Computed values

DFT (r2SCAN) run on H_i in a-In-Al-O (In:Al = 2:1), charge state q = +1, hydroxyl with r(O–In) = 2.25, 2.37, 2.40 Å and r(H···O) = 2.2 Å to the next O (remark: a learned potential made the glass; this method's wavenumbers just missed their lab check) finished: harmonic ν(O-H) = 3676 cm⁻¹, O-H bond length = 0.969 angstrom, Bader charge of H = 0.56 e
DFT (r2SCAN) run on H interstitial in amorphous In-Ga-Zn-O (In:Ga:Zn = 1:3:2), charge state q = +1, hydroxyl with r(O–Zn) = 1.91, 2.01, 2.09 Å and r(H···O) = 1.56 Å to the next O (remark: a learned potential made the glass; this method's wavenumbers just missed their lab check) finished: harmonic ν(O-H) = 3067 cm⁻¹, O-H bond length = 0.993 angstrom, Bader charge of H = 0.62 e
DFT (r2SCAN) run on interstitial H in amorphous In-Ti oxide (In:Ti = 5:1), charge -1, as a hydroxyl whose O is bonded to In at 2.13 Å, In at 2.18 Å, with the next O 1.57 Å from H (remark: a learned potential made the glass; this method's wavenumbers just missed their lab check) finished: harmonic ν(O-H) = 3119 cm⁻¹, O-H bond length = 0.993 angstrom, Bader charge of H = 0.62 e
DFT (r2SCAN) run on interstitial H in amorphous In-Sn-Zn oxide (In:Sn:Zn = 3:1:2), charge +1, as a hydroxyl whose O is bonded to Zn at 1.99 Å, In at 2.23 Å, In at 2.26 Å, with the next O 1.72 Å from H (remark: a learned potential made the glass; this method's wavenumbers just missed their lab check) finished: harmonic ν(O-H) = 3063 cm⁻¹, O-H bond length = 0.999 angstrom, Bader charge of H = 0.61 e
DFT (r2SCAN) run on H_i in a-In-Si-O (In:Si = 5:1), charge state q = +1, hydroxyl with r(O–In) = 2.12, 2.19, 2.30 Å and r(H···O) = 1.99 Å to the next O (remark: a learned potential made the glass; this method's wavenumbers just missed their lab check) finished: harmonic ν(O-H) = 3506 cm⁻¹, O-H bond length = 0.978 angstrom, Bader charge of H = 0.62 e
DFT (r2SCAN) run on H interstitial in amorphous In-Hf-Zn-O (In:Hf:Zn = 3:1:2), +1 charge state, hydroxyl O coordinated to Zn (2.12 Å), Hf (2.20 Å) and Zn (2.31 Å), H 1.82 Å from its second-nearest O (remark: a learned potential made the glass; this method's wavenumbers just missed their lab check) finished: harmonic ν(O-H) = 3394 cm⁻¹, O-H bond length = 0.980 angstrom, Bader charge of H = 0.59 e
DFT (r2SCAN) run on H interstitial in amorphous In-Si-Zn-O (In:Si:Zn = 3:1:2), -1 charge state, hydroxyl O coordinated to Zn (2.01 Å), In (2.18 Å) and Zn (2.21 Å), H 1.53 Å from its second-nearest O (remark: a learned potential made the glass; this method's wavenumbers just missed their lab check) finished: harmonic ν(O-H) = 2593 cm⁻¹, O-H bond length = 1.023 angstrom, Bader charge of H = 0.62 e
DFT (r2SCAN) run on H_i in a-In-Zn-O (In:Zn = 1:5), charge state q = +1, hydroxyl with r(O–Zn) = 1.93, 1.97 Å and r(H···O) = 1.84 Å to the next O (remark: a learned potential made the glass; this method's wavenumbers just missed their lab check) finished: harmonic ν(O-H) = 3376 cm⁻¹, O-H bond length = 0.982 angstrom, Bader charge of H = 0.60 e
DFT (r2SCAN) run on H interstitial in amorphous In-Al-Zn-O (In:Al:Zn = 3:1:2), in charge state -1, bonded as H–O(Zn)(In)2 with O–Zn 2.01 Å and O–In 2.21, 2.39 Å, next O 1.78 Å from H (remark: a learned potential made the glass; this method's wavenumbers just missed their lab check) finished: harmonic ν(O-H) = 3288 cm⁻¹, O-H bond length = 0.987 angstrom, Bader charge of H = 0.62 e
DFT (r2SCAN) run on H interstitial in amorphous In-W-Zn-O (In:W:Zn = 3:1:2), defect charge -1, hydroxyl bridging W and In via its O, with bonds of 2.15 and 2.19 Å respectively, H to next O 2.1 Å (remark: a learned potential made the glass; this method's wavenumbers just missed their lab check) finished: harmonic ν(O-H) = 3567 cm⁻¹, O-H bond length = 0.975 angstrom, Bader charge of H = 0.60 e